Simulation summary

DD-PBE0 + transition-state theory with r2SCAN prefactors predicts that O-vacancy defect in an a-Sn-Zn-O film composition of Sn:Zn = 1:1 (atomic) (average over sites) (remark: a learned potential made the glass; not checked against measurements; in r2SCAN it would probably ionise first at most sites; a larger cell would probably lower r2SCAN's barrier at most sites) has a log10 of the vacancy hop rate (s⁻¹), lowest-barrier hop, charge state 0, 100 °C of -8.2, a log10 of the vacancy hop rate (s⁻¹), lowest-barrier hop, charge state 0, 250 °C of -2.0 and a log10 of the vacancy hop rate (s⁻¹), lowest-barrier hop, charge state 0, 400 °C of 1.5.

HISS + transition-state theory with r2SCAN prefactors gives a N2 molecule at an interstitial site in amorphous InGaZnO with an In:Ga:Zn ratio of 2:1:1 (average over sites adjacent to voids) (remark: a learned potential made the glass; not checked against measurements; a lower hop is often missed; one hop doesn't show how mobile it is) a log10 rate of the lowest-barrier N2 diffusion hop, in s⁻¹, charge state 0, T = 100 °C of -12.0, a log10 rate of the lowest-barrier N2 diffusion hop, in s⁻¹, charge state 0, T = 250 °C of -5.2 and a log10 rate of the lowest-barrier N2 diffusion hop, in s⁻¹, charge state 0, T = 400 °C of -1.4.

DD-PBE0 + transition-state theory with r2SCAN prefactors gives interstitial O in amorphous In-Ga-Zn oxide (In:Ga:Zn = 5:1:3) (mean over sites) (remark: a learned potential made the glass; not checked against measurements; it may sooner change its charge at most sites; a lower hop is often missed) a log10 of the lowest-barrier hop rate per second, charge -2, spare oxide ion moving on, at 100 °C of 0.4, a log10 of the lowest-barrier hop rate per second, charge -2, spare oxide ion moving on, at 250 °C of 4.2 and a log10 of the lowest-barrier hop rate per second, charge -2, spare oxide ion moving on, at 400 °C of 6.3.

DD-PBE0 + transition-state theory with r2SCAN prefactors gives interstitial H in amorphous In-Sc oxide (In:Sc = 5:1) (mean over sites) (remark: a learned potential made the glass; not checked against measurements) an order of magnitude (log10) of the per-second rate at which the proton moves to another O by its lowest-barrier hop at 100 °C, charge state +1 of 5.5, an order of magnitude (log10) of the per-second rate at which the proton moves to another O by its lowest-barrier hop at 250 °C, charge state +1 of 7.6 and an order of magnitude (log10) of the per-second rate at which the proton moves to another O by its lowest-barrier hop at 400 °C, charge state +1 of 8.8.

HSE06 + transition-state theory with r2SCAN prefactors gives the interstitial N2 molecule in InGaZnO4 (amorphous, 3 K/ps cooling) (average over sites adjacent to voids) (remark: a learned potential made the glass; not checked against measurements; a lower hop is often missed; one hop doesn't show how mobile it is) a log10 rate of the lowest-barrier N2 diffusion hop, in s⁻¹, charge state 0, T = 100 °C of -10.3, a log10 rate of the lowest-barrier N2 diffusion hop, in s⁻¹, charge state 0, T = 250 °C of -3.6 and a log10 rate of the lowest-barrier N2 diffusion hop, in s⁻¹, charge state 0, T = 400 °C of 0.1.

r2SCAN + transition-state theory gives O-vacancy defect in an a-In-La-O film composition of In:La = 5:1 (atomic) (average over sites) (remark: a learned potential made the glass; not checked against measurements; leaves out hops that are too fast for the theory, which lowers the mean) a log10 of the vacancy hop rate (s⁻¹), lowest-barrier hop, charge state +2, 100 °C of 7.0 and a log10 of the vacancy hop rate (s⁻¹), lowest-barrier hop, charge state +2, 250 °C of 8.7.

HISS + transition-state theory with r2SCAN prefactors predicts that hydrogen interstitial (H_i) in a-In-Mg-Zn-O with In:Mg:Zn = 3:1:2 (average over sites) (remark: a learned potential made the glass; not checked against measurements) has an order of magnitude (log10) of the per-second rate at which the proton moves to another O by its lowest-barrier hop at 100 °C, charge state +1 of 6.1, an order of magnitude (log10) of the per-second rate at which the proton moves to another O by its lowest-barrier hop at 250 °C, charge state +1 of 7.9 and an order of magnitude (log10) of the per-second rate at which the proton moves to another O by its lowest-barrier hop at 400 °C, charge state +1 of 9.0.

HSE06 (relaxed in HSE06) + transition-state theory with r2SCAN prefactors predicts that Cl_i in a-Ga-Zn-O (Ga:Zn = 2:1) (average over sites) (remark: a learned potential made the glass; not checked against measurements; a lower hop is often missed; one hop doesn't show how mobile it is) has a log10 of the Cl hopping rate in s⁻¹ over the lowest barrier, charge state -1, at 100 °C of -5.0, a log10 of the Cl hopping rate in s⁻¹ over the lowest barrier, charge state -1, at 250 °C of 0.0 and a log10 of the Cl hopping rate in s⁻¹ over the lowest barrier, charge state -1, at 400 °C of 2.8.

HISS + transition-state theory with r2SCAN prefactors predicts that a single H trapped at an O vacancy in amorphous In–Zn–O with an In:Zn cation ratio of 5:1 (average over sites) (remark: a learned potential made the glass; not checked against measurements; only 10 of 21 sites gave a value; in r2SCAN it would probably ionise first at most sites) has a log10 of the hop rate (s⁻¹) for the lowest-barrier H jump between metal atoms, charge state +1, 400 °C of 1.0.

DD-PBE0 + transition-state theory with r2SCAN prefactors gives hydrogen interstitial (H_i) in a-In-Sn-Zn-O with In:Sn:Zn = 4:1:1 (average over sites) (remark: a learned potential made the glass; not checked against measurements; leaves out hops that are too fast for the theory, which lowers the mean) an order of magnitude (log10) of the per-second rate at which the proton moves to another O by its lowest-barrier hop at 400 °C, charge state +1 of 9.1.

HISS + transition-state theory with r2SCAN prefactors predicts that H_i in a-In-Mg-O (In:Mg = 5:1) (average over sites) (remark: a learned potential made the glass; not checked against measurements) has an order of magnitude (log10) of the per-second rate at which the proton moves to another O by its lowest-barrier hop at 100 °C, charge state +1 of 4.9 and an order of magnitude (log10) of the per-second rate at which the proton moves to another O by its lowest-barrier hop at 250 °C, charge state +1 of 7.2.

r2SCAN + transition-state theory gives hydrogen interstitial (H_i) in a-In-Ga-Zn-O with In:Ga:Zn = 1:3:2 (average over sites) (remark: a learned potential made the glass; not checked against measurements; in r2SCAN it would probably ionise first at some sites; leaves out hops that are too fast for the theory, which lowers the mean) a log10 of the hop rate (s⁻¹) for the lowest-barrier H jump between metal atoms, charge state -1, 400 °C of 6.9.

HSE06 (relaxed in HSE06) + transition-state theory with r2SCAN prefactors gives hydrogen interstitial (H_i) in a-In-Ga-Zn-O with In:Ga:Zn = 1:1:4 (average over sites) (remark: a learned potential made the glass; not checked against measurements) an order of magnitude (log10) of the per-second rate at which the proton moves to another O by its lowest-barrier hop at 100 °C, charge state +1 of 5.4 and an order of magnitude (log10) of the per-second rate at which the proton moves to another O by its lowest-barrier hop at 250 °C, charge state +1 of 7.5.

HISS + transition-state theory with r2SCAN prefactors predicts that F_i in a-Ga2O3 (average over sites) (remark: a learned potential made the glass; not checked against measurements; a lower hop is often missed; one hop doesn't show how mobile it is) has a log10 of the F hopping rate in s⁻¹ over the lowest barrier, charge state -1, at 100 °C of -0.4, a log10 of the F hopping rate in s⁻¹ over the lowest barrier, charge state -1, at 250 °C of 3.4 and a log10 of the F hopping rate in s⁻¹ over the lowest barrier, charge state -1, at 400 °C of 5.5.

HISS + transition-state theory with r2SCAN prefactors gives H_i in a-In-Zn-O (In:Zn = 1:1) (average over sites) (remark: a learned potential made the glass; not checked against measurements; leaves out hops that are too fast for the theory, which lowers the mean) an order of magnitude (log10) of the per-second rate at which the proton moves to another O by its lowest-barrier hop at 400 °C, charge state +1 of 7.6.

HSE06 (relaxed in HSE06) + transition-state theory with r2SCAN prefactors gives interstitial O in amorphous In-Ga-Zn oxide (In:Ga:Zn = 1:1:2) (mean over sites) (remark: a learned potential made the glass; not checked against measurements; it may sooner change its charge at some sites; a lower hop is often missed) a log10 of the lowest-barrier hop rate per second, charge -2, spare oxide ion moving on, at 100 °C of 1.2, a log10 of the lowest-barrier hop rate per second, charge -2, spare oxide ion moving on, at 250 °C of 4.7 and a log10 of the lowest-barrier hop rate per second, charge -2, spare oxide ion moving on, at 400 °C of 6.6.